First-principles data

Task: estimate the PBEsol result for monoclinic F6 Sb1 Tl1 (C2/m) (+1% biaxial strain in the (001) plane) (remark: without LO-TO splitting).
Answer: maximum zone-center phonon frequency (no LO-TO splitting) 610 cm^-1

Task: estimate the PET-OMat-S (machine-learned potential) result for Sc2Ag3 (I4/mmm) (at 2.5 GPa).
Answer: minimum optical phonon frequency ω_min at the Γ point (imaginary modes negative) 90.62 cm^-1

Task: estimate the SevenNet-0 (machine-learned potential) result for hexagonal Hf5 O6 Zr1 (P6̄) (+3% shear strain between [1-100] and [0001]) (remark: without LO-TO splitting).
Answer: maximum zone-center phonon frequency (no LO-TO splitting) 597 cm^-1

Q: What does PBEsol give for Cd4HgTe5 (I-4m2)?
A: The m_h* (harmonic average over directions) is 0.081 m₀, the G_VRH is 14.13 GPa, the Hill-averaged Young's modulus is 38.07 GPa, the elastic stiffness constant C11 is 64.72 GPa and the elastic stiffness constant C12 is 24.44 GPa.

Q: What does HSE06 give for NbV3C4 (Pmm2)?
A: The average volume per atom is 11.8 Å^3/atom.

Q: What does HSE06 give for cubic Cu2 Sb1 (Fm3̄m) (on the lattice of Rh2Sb)?
A: The DOS within ~0.2 eV of E_F is 0.297 states/eV per atom and the mean Fermi velocity ⟨v_F⟩ is 11.34 10⁵ m/s.

Q: What does r2SCAN+D3(BJ) give for rhombohedral Hf1 S6 Sn2 (R3̄) (at 0.5 GPa)?
A: The minimum optical phonon frequency ω_min at the Γ point (imaginary modes negative) is 33.82 cm^-1.

Task: estimate the rVV10 result for In2SnF4 (I4/mmm).
Answer: formation energy per atom -2.09 eV/atom

Task: estimate the PBEsol result for orthorhombic Ag1 In1 Sn1 (Ima2) (remark: without LO-TO splitting).
Answer: maximum zone-center phonon frequency (no LO-TO splitting) 163 cm^-1

Task: estimate the PBEsol result for NiCuAl2 (Fm-3m).
Answer: average volume per atom 12.2 Å^3/atom

Q: What does r2SCAN+SOC give for rhombohedral Pt1 Te1 (R3m)?
A: The DOS within ~0.2 eV of E_F is 0.441 states/eV per atom.

Q: What does BEEF-vdW give for monoclinic Al4 Ga2 N3 P3 (Cm)?
A: The calculated energy gap is 0.00 eV.